Rb6OTe2 [Fm-3m]
functional: r2SCAN+D3(BJ)-ATM
conduction-band effective mass: 0.32 m₀